formula  space group  case  theory  remark  result
beta-silicon nitride  -  N(Si) defect, total magnetization (μB): 1 for q = 0, 0 for q = -1, metastable minimum for q = -1  DFT-HSE06  such barriers missed their lab check, and real ones can be far lower  classical capture barrier from the configuration-coordinate curves (hole capture at charge -1) 1.04 eV; Marcus capture barrier (hole capture at charge -1) 0.96 eV
4H-silicon carbide  P63mc  Se(C) defect, C_h site, net magnetic moment 0 μB when the charge is +2 and 1 μB when it is +1  DFT-HSE06  from an extrapolated curve; such barriers missed their lab check, and real ones can be far lower  classical capture barrier from the configuration-coordinate curves (electron capture at charge +2) 0.04 eV; Marcus capture barrier (electron capture at charge +2) 0.01 eV; Marcus capture barrier (hole capture at charge +1) 1.98 eV
IGZO  P2/m  Re(Ga) defect, cation-ordered cell, M = 0 μB at charge +4, M = 1 μB at charge +3  DD-r²SCAN  an unsure charge correction; the carrier changes its orbital on the way; from an extrapolated curve; such barriers missed their lab check, and real ones can be far lower  classical capture barrier from the configuration-coordinate curves (electron capture at charge +4) 1.25 eV
monoclinic hafnium oxide  P21/c  As(O) defect, 3-fold Hf-coordinated O site, mean distance 2.08 Å, total magnetic moment 0 μB for q = +7 and 1 μB for q = +6  DFT-r2SCAN  it has rearranged away from the named sites; one charge is never the lowest (negative U); an unsure charge correction; the carrier changes its orbital on the way; the host also self-traps holes; such barriers missed their lab check, and real ones can be far lower  classical capture barrier from the configuration-coordinate curves (hole capture at charge +6) 0.13 eV; Marcus capture barrier (hole capture at charge +6) 0.09 eV
diamond cubic silicon  Fd-3m  Ta(i) defect, spin magnetic moments of 1 and 0 μB in charge states 0 and -1, respectively  DFT-HSE06  such barriers missed their lab check, and real ones can be far lower  classical capture barrier from the configuration-coordinate curves (electron capture at charge 0) 0.03 eV; Marcus capture barrier (electron capture at charge 0) 0.02 eV
alpha-Al2O3  R-3c  Ru on Al's site, net spin 0 μB at charge -1 and 1 μB at charge -2  DD-r²SCAN  one charge is never the lowest (negative U); the carrier changes its orbital on the way; from an extrapolated curve; such barriers missed their lab check, and real ones can be far lower  classical capture barrier from the configuration-coordinate curves (electron capture at charge -1) 0.03 eV
α-gallium nitride  -  Mo(i) defect, spin magnetic moments of 2 and 1 μB in charge states +2 and +1, respectively  DFT-r2SCAN  the carrier changes its orbital on the way; from an extrapolated curve; such barriers missed their lab check, and real ones can be far lower  classical capture barrier from the configuration-coordinate curves (hole capture at charge +1) 1.26 eV
α-quartz silica  -  V(Si) defect, total magnetization (μB): 1 for q = -3, 0 for q = -4, metastable minimum for q = -3  DFT-r2SCAN  an unsure charge correction; less sure for a partly filled level; such barriers missed their lab check, and real ones can be far lower  classical capture barrier from the configuration-coordinate curves (electron capture at charge -3) 0.71 eV; Marcus capture barrier (electron capture at charge -3) 0.78 eV